Computed values

| Crystal | System | Theory | Remark | Number of electrons the electrode gains from the defect, from Bader analysis | Bader effective charge of the F atom (negative = electrons gained) [e] | Nearest-neighbour distance of the F atom (F–Hf) [Å] |
|---|---|---|---|---|---|---|
| interstitial F in a stack of orthorhombic Hf0.5Zr0.5O2 between TiN(111) electrodes with 5.6 more O per nm² | 7.9 Å from the electrode's outer plane at interface 1, in the orthorhombic Hf0.5Zr0.5O2, 6.3×10¹³ per cm² | r2SCAN meta-GGA | one site in one model | -0.36 | -0.80 | 2.17 |